Simulation summary

| compound | space group | system | functional | result |
|---|---|---|---|---|
| bixbyite In2O3 | Ia-3 | Zn on In's site next to interstitial H, charge 0, C1 symmetry, local vibrational mode: the 2nd highest of 3, a bend or wag of H across its bond to O | r²SCAN | Δω_harm (H→D at the defect) -320.8 1/cm; ν(H)/ν(D) (harmonic, H → D at the defect) 1.397 |
| monoclinic HfO2 | - | complex of a hydrogen interstitial and a substitutional zirconium impurity at the hafnium site, charge -1, C1 symmetry, local vibrational mode: the highest of 3 | r²SCAN | Δω_harm (H→D at the defect) -429.7 1/cm; ν(H)/ν(D) (harmonic, H → D at the defect) 1.396 |
| Si | - | complex of a nitrogen interstitial and a carbon substitutional, charge +1, Cs symmetry, local vibrational mode: the 4th highest of 5 | r²SCAN | harmonic wavenumber shift Δν for ¹⁵N-for-¹⁴N substitution at the defect's nitrogen atom -0.5 1/cm; harmonic isotope shift ν(¹³C) − ν(¹²C) for substitution of the defect C atom -16.0 1/cm |
| GaN | - | complex of a hydrogen interstitial and a substitutional beryllium impurity at the gallium site, charge 0, C3v symmetry, local vibrational mode: the highest of 5, mainly a stretch of N-H | r²SCAN | Δω_harm (H→D at the defect) -966.1 1/cm; ν(H)/ν(D) (harmonic, H → D at the defect) 1.373; ν_harm(¹⁵N) − ν_harm(¹⁴N) for substitution of one N at a distance of 1.01 Å from the defect H -6.9 1/cm |